Q: What does WC give for VRe [P2_1/m]?
A: The computed Eg is 0.00 eV.

Task: estimate the LDA result for cerium fluorosulfide [P6_3/mmc].
Answer: magnetization M 0.32 μB/atom

Task: estimate the rev-vdW-DF2 result for SnAsSe [Pnna].
Answer: average electron effective mass 0.30 m_e

Q: What does r²SCAN give for PuTl3 [Pm-3m] (+1.5% biaxial strain in the (111) plane)?
A: The electronic DOS in a window of about ±0.4 eV centered on the Fermi energy is 1.470 states/eV per atom and the largest local magnetic moment (spin contribution) is 5.617 μ_B.

Q: What does LDA give for PtCo3Al4 [P4/mmm]?
A: The electronic DOS in a window of about ±0.2 eV centered on the Fermi energy is 0.345 states/eV per atom.

Q: What does MS0 give for Nb3MoRu2 [P4/mmm] (+1.5% uniaxial strain along [001])?
A: The spectral reflectance at 589 nm is 63.31 %, the n at 589 nm is 4.408, the extinction coefficient at 589 nm is 4.337, the n at 193 nm is 0.964 and the extinction coefficient at 193 nm is 3.136.

Task: estimate the MACE-MPA-0 (machine-learned potential) result for Ca2ZnWO6 [I4/m].
Answer: average volume per atom 12.3 A^3/atom

Q: What does rSCAN give for CoPt2Pd5 [I4/mmm] (spins ferromagnetic)?
A: The electronic DOS in a window of about ±0.4 eV centered on the Fermi energy is 1.167 states/eV per atom, the spin polarization near the Fermi level is -27.29 % and the largest local magnetic moment (spin contribution) is 2.333 μ_B.

Q: What does MACE-MPA-0 (machine-learned potential) give for Ti4NbW3Cu4 [P-1]?
A: The average volume per atom is 15.1 A^3/atom.

Q: What does PET-OMat-S (machine-learned potential) give for Fe2In3 [P-3m1] (+2% biaxial strain in the (0001) plane)?
A: The average volume per atom is 20.1 A^3/atom.

Q: What does PET-OMat-S+D3(BJ) (machine-learned potential) give for C17Fe5PdO16 [P-1] (remark: without LO-TO splitting)?
A: The highest phonon wavenumber at q = 0 (without LO–TO splitting) is 2093 cm-1.

Task: estimate the HSE06 result for Hf2S [P63/mmc] (remark: doubtful).
Answer: electronic DOS in a window of about ±0.2 eV centered on the Fermi energy 0.335 states/eV per atom

Task: estimate the r2SCAN+rVV10 result for MnBGe [P2_1/m].
Answer: electronic DOS in a window of about ±0.2 eV centered on the Fermi energy 0.215 states/eV per atom

Task: estimate the PBEsol result for BiTl2FeO6 [R3] (remark: not the ground state).
Answer: arithmetic mean of the Voigt and Reuss shear moduli 37.19 GPa, polycrystalline Young's modulus (Hill) 101.4 GPa, elastic constant C11 201.1 GPa, elastic constant C12 111.4 GPa, elastic constant C13 94.95 GPa and elastic constant C33 136.4 GPa

Q: What does r²SCAN give for TiCoCu [I4mm] (at 5 GPa)?
A: The electronic DOS in a window of about ±0.2 eV centered on the Fermi energy is 0.606 states/eV per atom, the average band velocity magnitude at EF is 2.681 10⁵ m/s, the spin polarization near the Fermi level is -46.08 % and the largest local magnetic moment (spin contribution) is 1.202 μ_B.

Q: What does r²SCAN give for TiPt2Se3Te3 [P31m] (remark: doubtful: it includes the strain energy of another functional's geometry)?
A: The E_form is -0.58 eV atom⁻¹.